Relaxed structures from a DFT study of an adatom of Si on free-standing monolayer 1T-PtSe2

They can include metastable forms and reference structures, such as a clean host or a free molecule. Learned potentials proposed many of the starting structures, and made any amorphous part.

A slab (Pt25Se50Si, charge +2), relaxed in r2SCAN+rVV10:
76
Lattice="18.4222 0 0 -9.2111 15.9541 0 0 0 19" pbc="T T F"
Se 7.356 4.249 7.445
Se 11.065 4.249 7.445
Se 9.211 7.46 7.445
Se 5.486 1.038 7.529
Se 9.211 1.044 7.476
Se 12.935 1.037 7.53
Se 3.64 4.235 7.53
Se 14.782 4.234 7.53
Se -1.825 7.446 7.529
Se 1.824 7.446 7.53
Se 5.508 7.457 7.476
Se 12.913 7.457 7.476
Se 0 10.638 7.539
Se -3.677 10.653 7.529
Se 3.676 10.654 7.53
Se 7.365 10.686 7.53
Se 11.056 10.686 7.529
Se -1.852 13.813 7.529
Se 1.852 13.813 7.53
Se 1.813 1.048 7.61
Se 16.609 1.048 7.611
Se 0 4.231 7.586
Se -5.548 13.841 7.585
Se 5.548 13.841 7.586
Se 9.211 13.862 7.611
Pt 7.37 0.004 8.826
Pt 11.051 0.004 8.827
Pt 5.535 3.197 8.81
Pt 9.211 3.193 8.773
Pt 12.886 3.198 8.81
Pt 3.687 6.383 8.827
Pt 7.369 6.383 8.773
Pt 11.052 6.382 8.772
Pt 14.734 6.383 8.826
Pt 5.528 9.571 8.827
Pt 9.211 9.563 8.81
Pt 12.894 9.571 8.826
Pt 3.699 0.025 8.913
Pt 14.722 0.025 8.914
Pt 1.87 3.194 8.914
Pt 16.552 3.194 8.914
Pt 0 6.383 8.877
Pt -1.843 9.574 8.856
Pt 1.842 9.574 8.857
Pt 7.381 12.74 8.914
Pt 11.041 12.74 8.913
Pt -3.685 12.765 8.877
Pt 0 12.765 8.856
Pt 3.684 12.765 8.878
Pt 0 0.001 8.968
Se 7.384 2.151 10.124
Se 11.037 2.151 10.124
Se 5.554 5.322 10.124
Se 9.211 5.319 10.09
Se 12.867 5.322 10.124
Se 7.38 8.485 10.124
Se 11.041 8.485 10.124
Se 3.742 2.162 10.219
Se 14.679 2.162 10.22
Se -1.867 5.336 10.199
Se 1.866 5.336 10.199
Se -3.705 8.499 10.152
Se -0.001 8.512 10.186
Se 3.704 8.499 10.153
Se 9.211 11.634 10.22
Se -5.525 11.671 10.199
Se -1.841 11.7 10.186
Se 1.84 11.7 10.187
Se 5.524 11.671 10.2
Se -3.658 14.905 10.199
Se -0.001 14.915 10.153
Se 3.657 14.905 10.2
Se 0.001 2.21 10.356
Se -7.297 14.85 10.356
Se 7.297 14.85 10.357
Si 0 0.001 11.555

A slab (Pt25Se50Si, charge +2), relaxed in r2SCAN+rVV10:
76
Lattice="18.4222 0 0 -9.2111 15.9541 0 0 0 19" pbc="T T F"
Se 1.938 1.115 7.387
Se 12.801 1.115 7.389
Se 16.578 1.131 7.433
Se 7.369 4.249 7.412
Se 0.009 4.305 7.412
Se 3.711 4.27 7.406
Se 11.026 4.272 7.406
Se 14.726 4.307 7.412
Se 5.537 7.465 7.427
Se 9.2 7.465 7.426
Se 5.531 1.036 7.46
Se 9.21 1.036 7.461
Se -1.843 7.494 7.463
Se 1.845 7.491 7.455
Se 12.891 7.493 7.455
Se -3.691 10.663 7.511
Se 0.006 10.662 7.511
Se -1.841 13.819 7.51
Se 3.689 10.685 7.555
Se 11.049 10.686 7.555
Se 7.369 10.756 7.611
Se -5.583 13.816 7.552
Se 1.9 13.816 7.554
Se 5.628 13.795 7.729
Se 9.112 13.796 7.727
Pt 1.853 3.218 8.735
Pt 12.881 3.22 8.734
Pt -1.845 3.259 8.746
Pt 3.69 6.383 8.75
Pt 7.368 6.367 8.749
Pt 11.046 6.384 8.75
Pt 3.659 0.015 8.817
Pt 11.079 0.014 8.82
Pt 0.006 0.092 8.83
Pt 14.731 0.09 8.832
Pt 5.529 3.181 8.753
Pt 9.209 3.182 8.753
Pt -3.691 6.416 8.771
Pt 0.004 6.415 8.772
Pt 5.515 9.549 8.836
Pt 9.223 9.55 8.836
Pt -5.525 9.587 8.836
Pt -1.843 9.596 8.825
Pt 1.84 9.585 8.835
Pt -3.694 12.776 8.846
Pt 0.009 12.776 8.847
Pt -1.842 15.948 8.819
Pt 3.701 12.765 8.954
Pt 11.038 12.767 8.954
Pt 7.37 12.656 9.239
Si 7.37 15.109 9.859
Se 7.369 2.138 10.105
Se -0.001 2.222 10.102
Se 3.671 2.16 10.102
Se 11.065 2.16 10.103
Se 14.734 2.221 10.103
Se 1.849 5.33 10.078
Se 5.527 5.303 10.075
Se 9.209 5.303 10.075
Se 12.887 5.33 10.078
Se -1.844 5.354 10.091
Se 7.369 8.449 10.126
Se -3.682 8.51 10.138
Se -0.003 8.51 10.138
Se 3.681 8.466 10.124
Se 11.056 8.467 10.124
Se -5.507 11.696 10.202
Se -1.843 11.719 10.162
Se 1.822 11.694 10.202
Se -3.699 14.915 10.16
Se 0.013 14.913 10.161
Se -7.395 14.964 10.209
Se 3.71 14.961 10.212
Se 5.428 11.536 10.334
Se 9.312 11.536 10.334
Se 7.376 13.88 11.613

A slab (Pt25Se50Si), relaxed in r2SCAN+rVV10:
76
Lattice="18.4222 0 0 -9.2111 15.9541 0 0 0 19" pbc="T T F"
Se 2.049 1.154 7.44
Se 12.797 1.076 7.545
Se 10.993 4.293 7.506
Se 9.222 1.033 7.619
Se 5.585 1.051 7.59
Se 16.551 1.137 7.601
Se 3.666 4.246 7.64
Se 7.338 4.268 7.569
Se 14.768 4.293 7.575
Se -1.82 7.457 7.638
Se 5.486 7.456 7.65
Se 9.162 7.465 7.571
Se 12.895 7.475 7.577
Se -3.664 10.638 7.632
Se -5.535 13.804 7.633
Se -0.017 4.216 7.675
Se 1.828 7.441 7.68
Se 0.032 10.641 7.688
Se 11.039 10.661 7.665
Se -1.801 13.821 7.656
Se 1.92 13.814 7.747
Se 3.697 10.683 7.771
Se 7.342 10.739 7.782
Se 9.112 13.8 7.863
Se 5.667 13.839 7.987
Pt 0.091 0.09 8.833
Pt 12.845 3.24 8.844
Pt 3.726 0 8.902
Pt 1.882 3.164 8.883
Pt 5.528 3.187 8.911
Pt 9.196 3.201 8.882
Pt -3.696 6.404 8.921
Pt 7.35 6.379 8.925
Pt 11.03 6.401 8.87
Pt -5.521 9.58 8.945
Pt 11.063 0.014 8.995
Pt 14.744 0.132 9.043
Pt 16.515 3.215 9.005
Pt 3.663 6.341 8.978
Pt -0.016 6.364 8.985
Pt -1.833 9.575 8.976
Pt 1.845 9.566 9.032
Pt 9.218 9.558 8.98
Pt -7.36 12.763 9.028
Pt -3.667 12.761 8.957
Pt 0.025 12.765 9.014
Pt -1.821 15.951 8.962
Pt 5.512 9.555 9.052
Pt 3.723 12.781 9.151
Pt 7.409 12.668 9.368
Se 3.686 2.106 10.239
Se 7.371 2.147 10.238
Se 11.041 2.193 10.211
Se 9.21 5.324 10.204
Se 12.855 5.345 10.196
Se 11.067 8.479 10.25
Se -7.355 14.973 10.227
Si 7.497 15.763 10.241
Se 14.594 2.282 10.266
Se 1.799 5.24 10.311
Se -1.888 5.349 10.301
Se 5.531 5.293 10.276
Se 3.673 8.446 10.336
Se -3.694 8.508 10.269
Se -0.014 8.489 10.318
Se 7.387 8.464 10.305
Se -5.49 11.694 10.292
Se -1.842 11.702 10.301
Se -3.679 14.886 10.283
Se 0.008 14.901 10.333
Se 9.357 11.565 10.447
Se 1.827 11.686 10.38
Se 3.709 14.989 10.385
Se 5.476 11.579 10.513
Se -0.517 1.867 10.65
Se 7.575 14.013 11.56

A slab (Pt25Se50Si), relaxed in r2SCAN+rVV10:
76
Lattice="18.4222 0 0 -9.2111 15.9541 0 0 0 19" pbc="T T F"
Se 9.211 13.58 7.587
Se 5.527 7.421 7.72
Se 9.21 7.388 7.699
Se 12.895 7.42 7.717
Se -3.682 10.645 7.744
Se 3.684 10.645 7.746
Se 7.354 10.599 7.701
Se 11.069 10.595 7.697
Se 5.482 1.061 7.823
Se 9.211 1.054 7.771
Se 12.941 1.06 7.822
Se 3.629 4.207 7.847
Se 7.348 4.217 7.765
Se 11.072 4.217 7.763
Se 14.792 4.208 7.843
Se -1.826 7.445 7.794
Se 1.828 7.445 7.795
Se 0.001 10.65 7.761
Se -1.849 13.838 7.766
Se 1.851 13.838 7.767
Se -5.545 13.859 7.793
Se 5.547 13.859 7.796
Se 0 4.269 7.945
Se 1.751 1.109 8.013
Se 16.671 1.11 8.012
Pt 9.211 9.53 9.005
Pt 5.528 9.554 9.046
Pt 12.896 9.553 9.044
Pt 7.363 0.001 9.104
Pt 11.06 0.001 9.104
Pt 5.515 3.184 9.14
Pt 9.211 3.179 9.089
Pt 12.906 3.185 9.138
Pt -3.689 6.394 9.095
Pt 3.689 6.394 9.098
Pt 7.367 6.36 9.055
Pt 11.055 6.36 9.053
Pt -1.845 9.592 9.087
Pt 1.846 9.592 9.088
Pt 7.373 12.691 9.055
Pt 11.051 12.689 9.052
Pt -3.691 12.767 9.086
Pt 0.001 12.774 9.086
Pt 3.693 12.768 9.087
Pt 3.672 0.011 9.184
Pt 14.751 0.012 9.185
Pt 0 6.431 9.18
Pt 9.212 15.768 9.157
Pt -1.838 3.258 9.307
Pt 1.837 3.256 9.31
Se 7.379 2.127 10.434
Se 11.044 2.128 10.433
Se 5.536 5.336 10.421
Se 9.212 5.315 10.392
Se 12.886 5.337 10.418
Se -3.697 8.525 10.398
Se 3.698 8.526 10.4
Se 7.378 8.491 10.355
Se 11.045 8.491 10.353
Se 0 8.581 10.444
Se 9.213 11.619 10.352
Se -5.519 11.662 10.4
Se -1.846 11.714 10.405
Se 1.847 11.714 10.406
Se 5.52 11.663 10.403
Se -3.668 14.874 10.44
Se 0.001 14.896 10.414
Se 3.669 14.876 10.441
Se 3.718 2.13 10.544
Se 14.703 2.132 10.542
Se -1.881 5.443 10.525
Se 1.88 5.442 10.527
Se -7.31 14.77 10.508
Se 7.311 14.776 10.514
Se -0.004 2.814 10.97
Si 0 0.452 11.413

A slab (Pt25Se50Si, charge +1, net moment 1 μB), relaxed in r2SCAN+rVV10:
76
Lattice="18.4222 0 0 -9.2111 15.9541 0 0 0 19" pbc="T T F"
Se 5.495 1.059 7.647
Se 9.211 1.054 7.603
Se 12.928 1.059 7.646
Se 7.353 4.24 7.593
Se 11.07 4.24 7.593
Se 5.514 7.438 7.594
Se 9.211 7.424 7.566
Se 12.909 7.438 7.595
Se -3.678 10.645 7.627
Se 0 10.64 7.643
Se 3.678 10.645 7.627
Se 7.357 10.635 7.602
Se 11.066 10.635 7.603
Se 9.212 13.676 7.561
Se -1.849 13.826 7.628
Se 1.849 13.826 7.628
Se 3.627 4.221 7.683
Se 14.796 4.221 7.682
Se -1.822 7.443 7.665
Se 1.823 7.443 7.665
Se -5.546 13.85 7.659
Se 5.547 13.849 7.657
Se 1.793 1.1 7.768
Se 16.63 1.101 7.767
Se 0 4.25 7.772
Pt 7.368 0.005 8.944
Pt 11.054 0.005 8.943
Pt 9.211 3.189 8.916
Pt 7.368 6.373 8.908
Pt 11.055 6.373 8.908
Pt 9.211 9.547 8.898
Pt 5.527 9.564 8.929
Pt 12.896 9.564 8.93
Pt 3.689 0.026 9.008
Pt 14.734 0.026 9.006
Pt 5.526 3.193 8.961
Pt 12.897 3.192 8.96
Pt -3.685 6.387 8.962
Pt 0 6.405 9.035
Pt 3.685 6.387 8.962
Pt -1.843 9.584 8.968
Pt 1.844 9.584 8.968
Pt 7.382 12.72 8.955
Pt 11.041 12.72 8.956
Pt -3.689 12.769 8.961
Pt 0 12.771 8.955
Pt 3.689 12.769 8.96
Pt 9.211 15.872 8.99
Pt -1.845 3.218 9.112
Pt 1.846 3.218 9.112
Se 9.211 5.316 10.233
Se 7.38 8.492 10.233
Se 11.042 8.491 10.233
Se 7.383 2.139 10.26
Se 11.04 2.139 10.26
Se 5.546 5.327 10.266
Se 12.877 5.326 10.266
Se -3.702 8.515 10.273
Se 0 8.55 10.316
Se 3.702 8.515 10.272
Se 9.211 11.632 10.272
Se -5.526 11.68 10.283
Se -1.846 11.715 10.282
Se 1.847 11.715 10.281
Se 5.527 11.68 10.281
Se -3.667 14.896 10.292
Se 0 14.908 10.264
Se 3.668 14.896 10.29
Se 3.734 2.138 10.362
Se 14.689 2.138 10.361
Se -1.876 5.382 10.364
Se 1.877 5.382 10.364
Se -7.307 14.843 10.385
Se 7.307 14.843 10.383
Se 0.001 2.57 10.74
Si -0.001 0.238 11.439

A slab (Pt25Se50Si, charge +1, net moment 1 μB), relaxed in r2SCAN+rVV10:
76
Lattice="18.4222 0 0 -9.2111 15.9541 0 0 0 19" pbc="T T F"
Se 9.213 1.059 7.446
Se 7.367 4.257 7.448
Se 1.807 1.038 7.542
Se 5.516 1.056 7.46
Se 12.9 1.058 7.483
Se 14.756 4.248 7.507
Se -0.006 4.251 7.523
Se 3.672 4.257 7.482
Se 11.063 4.259 7.462
Se -1.838 7.445 7.52
Se 1.839 7.455 7.518
Se 5.522 7.467 7.506
Se 9.209 7.453 7.487
Se 12.902 7.46 7.507
Se -3.689 10.629 7.521
Se 0.009 10.625 7.516
Se -5.563 13.808 7.539
Se -1.844 13.813 7.479
Se 1.856 13.811 7.5
Se 16.603 1.036 7.571
Se 3.709 10.645 7.561
Se 7.37 10.677 7.59
Se 11.042 10.663 7.57
Se 5.568 13.8 7.587
Se 9.209 13.824 7.624
Pt 3.696 0.005 8.828
Pt 7.371 0 8.784
Pt 11.044 0.005 8.797
Pt 1.846 3.19 8.833
Pt 5.529 3.19 8.785
Pt 9.211 3.189 8.774
Pt 12.894 3.187 8.806
Pt -3.684 6.38 8.831
Pt 0.002 6.381 8.843
Pt 3.686 6.378 8.822
Pt 7.37 6.369 8.8
Pt 11.051 6.38 8.806
Pt -1.839 9.571 8.842
Pt -3.681 12.764 8.831
Pt -0.001 12.764 8.819
Pt 0.032 0.005 8.928
Pt 14.713 0.001 8.855
Pt -1.84 3.189 8.858
Pt 9.203 9.546 8.86
Pt -5.524 9.572 8.858
Pt 1.847 9.573 8.856
Pt 5.54 9.558 8.884
Pt -7.345 12.784 8.924
Pt 3.679 12.779 8.876
Pt 7.347 12.751 8.971
Se 3.709 2.133 10.138
Se 7.374 2.128 10.1
Se 11.037 2.13 10.114
Se 5.539 5.302 10.125
Se 9.208 5.299 10.115
Se 12.882 5.308 10.131
Se -1.837 11.712 10.149
Se -3.665 14.905 10.137
Se -0.006 14.906 10.122
Se 14.714 2.132 10.161
Se 0.016 2.157 10.203
Se -1.846 5.321 10.166
Se 1.857 5.314 10.151
Se -3.682 8.501 10.165
Se 0.002 8.508 10.169
Se 3.687 8.486 10.177
Se 7.381 8.455 10.181
Se 11.051 8.482 10.165
Se -5.49 11.696 10.201
Se 1.826 11.712 10.173
Se -7.311 14.92 10.236
Se 3.645 14.923 10.175
Se 5.456 11.659 10.321
Se 9.296 11.665 10.356
Se 7.382 14.979 10.359
Si 7.553 12.859 11.554

A slab (Pt25Se50Si, charge +1, net moment 1 μB), relaxed in r2SCAN+rVV10:
76
Lattice="18.4222 0 0 -9.2111 15.9541 0 0 0 19" pbc="T T F"
Se 12.783 1.089 7.739
Se 11.004 4.279 7.707
Se 9.184 1.048 7.778
Se 5.501 1.066 7.809
Se 14.794 4.243 7.847
Se 7.306 4.27 7.764
Se 12.92 7.448 7.777
Se 9.171 7.459 7.751
Se -3.644 10.627 7.847
Se -1.814 13.812 7.844
Se 3.66 4.268 7.856
Se -1.807 7.442 7.864
Se 1.83 7.45 7.898
Se 5.486 7.493 7.856
Se 0.035 10.637 7.89
Se 11.076 10.65 7.855
Se 7.346 10.733 7.944
Se -5.513 13.798 7.883
Se 1.901 13.815 7.916
Se 1.738 1.021 8.002
Se -0.024 4.197 7.974
Se 3.709 10.696 7.959
Se 16.621 1.001 8.067
Se 9.252 13.799 8.069
Se 5.646 13.91 8.189
Pt 7.363 0.004 9.136
Pt 5.5 3.196 9.14
Pt 9.174 3.207 9.059
Pt 12.825 3.246 9.076
Pt -3.684 6.387 9.147
Pt 7.348 6.388 9.111
Pt 11.031 6.389 9.058
Pt 9.224 9.547 9.144
Pt -5.499 9.55 9.146
Pt 11.019 0.024 9.162
Pt 0.003 6.375 9.228
Pt 3.675 6.375 9.195
Pt -1.817 9.567 9.192
Pt 1.858 9.58 9.233
Pt 5.532 9.586 9.248
Pt -3.644 12.746 9.182
Pt 0.023 12.768 9.203
Pt -5.499 15.936 9.196
Pt 14.621 0.144 9.324
Pt 1.833 3.164 9.256
Pt 16.542 3.212 9.31
Pt -7.293 12.709 9.277
Pt 3.712 12.796 9.326
Pt 7.451 12.705 9.456
Pt -9.121 15.842 9.477
Se 7.364 2.148 10.428
Se 11 2.191 10.404
Se 9.201 5.322 10.389
Se 12.844 5.349 10.418
Se 11.062 8.466 10.432
Se 3.702 2.113 10.529
Se 1.848 5.291 10.549
Se 5.542 5.313 10.48
Se -1.874 5.362 10.547
Se -3.68 8.492 10.482
Se 0.01 8.506 10.537
Se 3.698 8.486 10.545
Se 7.401 8.475 10.489
Se -5.44 11.634 10.53
Se -1.817 11.695 10.516
Se -3.65 14.888 10.49
Se -0.022 14.918 10.497
Se 14.568 2.331 10.621
Se 9.349 11.536 10.626
Se 1.838 11.707 10.567
Se -7.174 14.82 10.646
Se 3.598 14.978 10.598
Se 5.528 11.66 10.676
Si 16.369 0.342 10.801
Se -0.283 2.004 10.911
Se 8.108 14.32 11.293

A slab (Pt25Se50Si, charge +2), relaxed in HSE06:
76
Lattice="18.4601 0 0 -9.23 15.9869 0 0 0 19" pbc="T T F"
Se 7.374 4.256 7.449
Se 11.088 4.257 7.45
Se 9.231 7.473 7.449
Se 5.5 1.036 7.537
Se 9.23 1.042 7.487
Se 12.961 1.037 7.537
Se 3.649 4.244 7.535
Se 14.813 4.244 7.538
Se -1.827 7.462 7.546
Se 1.828 7.461 7.546
Se 5.518 7.472 7.485
Se 12.943 7.473 7.487
Se -3.682 10.674 7.547
Se 3.683 10.674 7.546
Se 7.379 10.706 7.536
Se 11.082 10.707 7.537
Se -1.854 13.839 7.547
Se 1.855 13.839 7.547
Se 1.823 1.051 7.597
Se 16.639 1.052 7.598
Se -0.001 4.241 7.594
Se 0 10.658 7.56
Se -5.557 13.866 7.595
Se 5.558 13.867 7.594
Se 9.231 13.883 7.597
Pt 7.386 0.003 8.818
Pt 11.074 0.003 8.817
Pt 5.549 3.204 8.792
Pt 9.23 3.199 8.757
Pt 12.912 3.204 8.793
Pt 3.696 6.395 8.816
Pt 7.386 6.394 8.757
Pt 11.075 6.394 8.757
Pt 14.765 6.395 8.817
Pt 5.54 9.589 8.816
Pt 9.231 9.58 8.792
Pt 12.921 9.589 8.817
Pt 0.001 0 8.929
Pt 3.707 0.024 8.896
Pt 14.755 0.024 8.896
Pt 1.875 3.198 8.894
Pt 16.587 3.198 8.897
Pt 0 6.394 8.87
Pt -1.846 9.592 8.854
Pt 1.847 9.592 8.853
Pt -3.692 12.79 8.871
Pt 0 12.79 8.854
Pt 3.693 12.79 8.87
Pt 7.399 12.765 8.894
Pt 11.063 12.765 8.896
Se 7.4 2.158 10.088
Se 11.061 2.157 10.089
Se 5.569 5.329 10.087
Se 9.23 5.329 10.052
Se 12.892 5.33 10.088
Se -3.714 8.513 10.123
Se 3.715 8.513 10.122
Se 7.399 8.5 10.087
Se 11.062 8.5 10.088
Se 0 14.947 10.123
Se 3.75 2.166 10.176
Se 14.71 2.166 10.178
Se -1.871 5.34 10.166
Se 1.872 5.339 10.164
Se 0.001 8.527 10.16
Se -5.542 11.696 10.166
Se -1.845 11.724 10.161
Se 1.846 11.724 10.161
Se 5.543 11.696 10.165
Se 9.23 11.656 10.177
Se -3.67 14.939 10.166
Se 3.671 14.938 10.166
Se 0.003 2.189 10.298
Se -7.334 14.893 10.302
Se 7.336 14.891 10.299
Si 0.001 0 11.551

A slab (Pt25Se50Si, charge +1, net moment 1 μB), relaxed in HSE06:
76
Lattice="18.4601 0 0 -9.23 15.9869 0 0 0 19" pbc="T T F"
Se 9.23 1.055 7.618
Se 7.37 4.25 7.607
Se 11.092 4.249 7.608
Se 9.23 7.439 7.584
Se 5.524 7.453 7.615
Se 12.936 7.453 7.615
Se -3.685 10.663 7.649
Se 3.685 10.664 7.649
Se 7.373 10.657 7.623
Se 11.087 10.657 7.623
Se 9.231 13.693 7.563
Se -1.852 13.851 7.647
Se 1.853 13.851 7.647
Se 5.51 1.06 7.657
Se 12.952 1.06 7.659
Se 3.636 4.232 7.695
Se 14.825 4.231 7.698
Se -1.826 7.457 7.686
Se 1.826 7.458 7.686
Se 0 10.659 7.666
Se -5.555 13.872 7.67
Se 5.556 13.872 7.671
Se 1.804 1.106 7.763
Se 16.658 1.107 7.763
Se -0.001 4.257 7.786
Pt 7.384 0.003 8.937
Pt 11.077 0.003 8.937
Pt 5.539 3.199 8.949
Pt 9.23 3.194 8.908
Pt 7.383 6.385 8.904
Pt 11.077 6.384 8.904
Pt 5.538 9.582 8.929
Pt 9.23 9.564 8.896
Pt 12.923 9.582 8.929
Pt 7.397 12.744 8.949
Pt 11.064 12.743 8.949
Pt 3.698 0.024 8.991
Pt 14.764 0.025 8.992
Pt 12.922 3.198 8.952
Pt -3.692 6.399 8.961
Pt 0 6.415 9.031
Pt 3.693 6.399 8.959
Pt -1.847 9.601 8.969
Pt 1.847 9.601 8.969
Pt -3.696 12.794 8.957
Pt 0 12.796 8.953
Pt 3.697 12.794 8.958
Pt 9.231 15.912 8.969
Pt -1.849 3.223 9.102
Pt 1.851 3.223 9.1
Se 7.397 2.143 10.229
Se 11.063 2.142 10.231
Se 5.558 5.333 10.238
Se 9.23 5.325 10.205
Se 12.902 5.334 10.24
Se 3.71 8.53 10.25
Se 7.396 8.507 10.21
Se 11.064 8.506 10.21
Se 9.23 11.656 10.243
Se 0 14.938 10.237
Se 3.744 2.139 10.322
Se 14.718 2.139 10.325
Se -1.879 5.386 10.338
Se 1.88 5.385 10.337
Se -3.71 8.53 10.25
Se 0 8.563 10.293
Se -5.539 11.704 10.257
Se -1.851 11.738 10.259
Se 1.85 11.738 10.259
Se 5.54 11.704 10.257
Se -7.333 14.883 10.332
Se -3.677 14.927 10.261
Se 3.678 14.927 10.262
Se 7.336 14.883 10.332
Se 0.002 2.571 10.707
Si 0.005 0.239 11.437

A slab (Pt25Se50Si, charge +1, net moment 1 μB), relaxed in HSE06:
76
Lattice="18.4601 0 0 -9.23 15.9869 0 0 0 19" pbc="T T F"
Se 7.349 4.291 7.715
Se 11.05 4.29 7.681
Se 9.21 7.494 7.718
Se 9.208 1.049 7.753
Se 5.51 1.066 7.787
Se 12.823 1.079 7.756
Se 3.755 4.336 7.761
Se 5.514 7.535 7.822
Se 12.968 7.464 7.77
Se -3.643 10.648 7.843
Se 11.112 10.686 7.847
Se -1.818 13.834 7.831
Se 14.858 4.24 7.877
Se -1.805 7.447 7.877
Se 1.827 7.459 7.894
Se 0.034 10.652 7.885
Se 7.37 10.784 7.939
Se -5.523 13.828 7.884
Se 1.903 13.837 7.914
Se 1.723 1.025 8.047
Se -0.043 4.171 8.04
Se 3.716 10.724 7.955
Se 16.648 0.993 8.145
Se 9.283 13.856 8.096
Se 5.65 13.947 8.219
Pt 9.201 3.219 9.004
Pt 7.379 6.412 9.046
Pt 11.063 6.409 9.012
Pt 7.38 0.007 9.089
Pt 11.028 0.02 9.134
Pt 5.539 3.217 9.069
Pt 12.849 3.252 9.054
Pt -3.683 6.397 9.138
Pt 3.706 6.403 9.138
Pt -5.502 9.572 9.117
Pt 9.253 9.575 9.104
Pt 1.877 3.188 9.213
Pt 0.008 6.379 9.223
Pt -1.817 9.583 9.171
Pt 1.864 9.596 9.204
Pt 5.551 9.615 9.211
Pt -3.647 12.774 9.155
Pt 0.02 12.79 9.174
Pt -5.502 15.977 9.174
Pt -7.298 12.741 9.263
Pt 3.711 12.818 9.315
Pt 14.613 0.149 9.355
Pt 16.552 3.198 9.376
Pt 7.473 12.739 9.456
Pt -9.134 15.862 9.53
Se 11.012 2.197 10.345
Se 9.226 5.338 10.308
Se 3.748 2.145 10.449
Se 7.39 2.158 10.352
Se 5.577 5.333 10.388
Se 12.861 5.363 10.368
Se -3.687 8.51 10.439
Se 7.427 8.493 10.419
Se 11.086 8.486 10.37
Se -3.646 14.924 10.435
Se -0.034 14.948 10.44
Se 1.895 5.307 10.48
Se -1.877 5.378 10.538
Se 0.019 8.524 10.494
Se 3.718 8.508 10.487
Se -5.443 11.658 10.484
Se -1.82 11.719 10.469
Se 1.834 11.723 10.521
Se 14.533 2.343 10.609
Se 9.374 11.556 10.581
Se 5.542 11.682 10.636
Se -7.165 14.852 10.624
Se 3.562 14.996 10.578
Si 16.386 0.225 10.753
Se -0.515 1.885 11.092
Se 8.148 14.308 11.319

A slab (Pt25Se50Si, charge -1, net moment 1 μB), relaxed in r2SCAN+rVV10:
76
Lattice="18.4222 0 0 -9.2111 15.9541 0 0 0 19" pbc="T T F"
Se 1.986 1.147 7.449
Se 5.559 1.046 7.546
Se 12.777 1.073 7.506
Se 3.815 4.345 7.454
Se 7.374 4.27 7.508
Se 11.002 4.289 7.473
Se 9.185 7.465 7.53
Se 9.211 1.032 7.574
Se 16.525 1.101 7.582
Se 14.763 4.277 7.551
Se -1.833 7.446 7.596
Se 1.827 7.444 7.614
Se 5.524 7.481 7.574
Se 12.902 7.465 7.554
Se -3.676 10.631 7.597
Se 0.016 10.635 7.633
Se 11.045 10.65 7.641
Se -5.557 13.798 7.609
Se -1.823 13.815 7.608
Se -0.028 4.191 7.651
Se 3.697 10.677 7.719
Se 7.353 10.732 7.743
Se 1.905 13.806 7.696
Se 9.098 13.756 7.831
Se 5.655 13.816 7.955
Pt 0.038 0.038 8.826
Pt 1.904 3.204 8.82
Pt 5.538 3.197 8.837
Pt 9.2 3.195 8.842
Pt 12.84 3.225 8.819
Pt 11.037 6.392 8.841
Pt 3.703 0.003 8.873
Pt -0.008 6.356 8.929
Pt 3.687 6.37 8.891
Pt 7.363 6.38 8.866
Pt 14.731 6.388 8.894
Pt 9.221 9.55 8.948
Pt -5.52 9.57 8.921
Pt -1.838 9.567 8.932
Pt -3.68 12.758 8.92
Pt -1.839 15.95 8.912
Pt 11.044 0.003 8.952
Pt 14.717 0.105 9.014
Pt 16.507 3.187 8.975
Pt 1.839 9.562 8.972
Pt 5.515 9.556 9.001
Pt 0.009 12.758 8.962
Pt 11.054 12.751 9.009
Pt 3.704 12.768 9.107
Pt 7.39 12.64 9.342
Se 3.695 2.143 10.155
Se 7.366 2.14 10.192
Se 11.033 2.172 10.184
Se 14.582 2.25 10.247
Se 1.849 5.262 10.209
Se 5.535 5.301 10.189
Se 9.209 5.315 10.163
Se 12.859 5.329 10.173
Se -3.686 8.497 10.239
Se 11.067 8.469 10.225
Se -3.687 14.886 10.242
Se -7.372 14.963 10.202
Si 7.451 15.734 10.237
Se -1.868 5.33 10.256
Se -0.011 8.485 10.263
Se 3.666 8.454 10.283
Se 7.381 8.459 10.258
Se -5.489 11.686 10.268
Se -1.849 11.696 10.257
Se 1.807 11.678 10.329
Se -0.01 14.891 10.284
Se 3.679 14.968 10.349
Se 9.344 11.551 10.424
Se 5.445 11.567 10.485
Se -0.532 1.816 10.594
Se 7.507 13.978 11.551
